DFT results

| Formula | Symmetry | System | Functional | Atomic volume [Å^3/atom] |
|---|---|---|---|---|
| Sc2HfCu intermetallic | No. 123 | +1% strain applied along the [001] axis | HSE12s+SOC | 20.8 |